{"formula": "sodium iron arsenide (NaFeAs)", "case": "(100) thin film, ~8 Å thick, indexed on the ordered crystal's axes", "xc": "GGA-PBE", "near-Fermi-level density of states (DOS, window half-width ≈ 0.2 eV) [states/eV per atom]": 0.515, "spin polarisation in the vicinity of the Fermi level [%]": -31.55, "largest single-site spin moment (m_max) [μ_B]": 2.016}
{"formula": "Bi4SeS5", "sg": "Pm", "case": "2D slab, 1-layer-thick film", "xc": "HSE06@PBE", "remark": "doubtful", "electron affinity [eV]": 4.89}